Simulation summary

When an O atom (bonded to 3 Ga; 2.89 Å from the defect) at an O vacancy (charge +2; the missing O was bonded to 2 Ga and 1 Zn; nearest metals Ga at 2.0 Å, Ga at 2.1 Å, Zn at 2.5 Å, Ga at 3.6 Å and Zn at 3.7 Å) in amorphous Ga-Zn oxide (Ga:Zn = 5:1) is calculated with DFT-r2SCAN (remark: such values missed their lab check; a learned potential made the glass), the ¹⁷O NMR quadrupolar coupling parameter C_Q is 5.51 MHz and the η_Q is 0.53.

We ran LAK on r²SCAN geometries on an O atom (bonded to 1 In and 2 Ga; 3.10 Å from the defect) at an O vacancy (charge +2; the missing O was bonded to 3 Ga; nearest metals Ga at 1.8 Å, Ga at 2.1 Å, Ga at 2.8 Å, In at 3.1 Å and Ga at 3.5 Å) in amorphous oxide of In and Ga in the atomic ratio 1:2 (remark: such values missed their lab check; a learned potential made the glass) and found that its ¹⁷O NMR quadrupolar coupling parameter C_Q is 5.37 MHz.

When an O atom (neighbours Ga at 1.87 Å (which has 4 O), Ga at 1.88 Å (4 O), In at 2.09 Å (4 O); 3.1 Å from the defect) at an O vacancy holding one H (charge +1; as H on metal; the missing O was bonded to 2 In and 2 Ga; nearest metals Ga at 1.9 Å, Ga at 2.4 Å, In at 2.4 Å, In at 2.8 Å and In at 3.4 Å) in amorphous multicomponent oxide with In, Ga and Zn cations in a mole ratio of 2:3:1 is calculated with LAK on r²SCAN geometries (remark: such values missed their lab check; a learned potential made the glass), the ¹⁷O NMR quadrupolar coupling parameter C_Q is 5.49 MHz and the η_Q is 0.26.

When an O atom (bonded to 3 Ga; 2.78 Å from the defect) at interstitial H (charge -1; as H on metal; nearest metals Zn at 1.7 Å, Ga at 1.7 Å, Ga at 2.8 Å, Ga at 3.0 Å and Ga at 3.4 Å) in amorphous oxide of Ga and Zn in the atomic ratio 2:1 is calculated with DFT-r2SCAN (remark: such values missed their lab check; a learned potential made the glass; usually not the lowest form at this charge), the ¹⁷O NMR quadrupolar coupling parameter C_Q is 5.98 MHz and the η_Q is 0.20.

When an O atom (bonded to 3 Ga; 2.57 Å from the defect) at an O vacancy holding one H (charge -1; as H on metal; the missing O was bonded to 3 Ga; nearest metals Ga at 2.0 Å, Ga at 2.2 Å, Ga at 2.2 Å, Ga at 3.4 Å and In at 3.5 Å) in amorphous oxide of In and Ga in the atomic ratio 1:5 is calculated with LAK on r²SCAN geometries (remark: such values missed their lab check; a learned potential made the glass; it may ionize in a larger cell; metals trap two of the electrons, and in HSE06 such forms are almost never as stable as charge +1), the ¹⁷O NMR quadrupolar coupling parameter C_Q is 5.75 MHz.

When an O atom (bonded to 1 Ga and 3 Zn; to 1 Ga and 2 Zn without the defect; 3.11 Å from the defect) at an O vacancy (charge +2; the missing O was bonded to 1 In, 1 Ga and 1 Zn; nearest metals Ga at 2.0 Å, Zn at 2.3 Å, In at 2.8 Å, Ga at 3.1 Å and Zn at 3.1 Å) in amorphous multicomponent oxide with In, Ga and Zn cations in a mole ratio of 1:4:1 is calculated with DFT-r2SCAN (remark: such values missed their lab check; a learned potential made the glass; includes a lasting rearrangement of the glass), the ¹⁷O NMR quadrupolar coupling parameter C_Q is -2.50 MHz and the η_Q is 0.61.

When an O atom (bonded to 1 Ga and 2 Zn at 1.88 to 1.96 Å) in amorphous oxide of Ga and Zn in the atomic ratio 1:1 (defect-free, melt-quenched sample 4) is calculated with r²SCAN with semicore states (remark: such values missed their lab check; a learned potential made the glass), the ¹⁷O NMR quadrupolar coupling parameter C_Q is 4.57 MHz.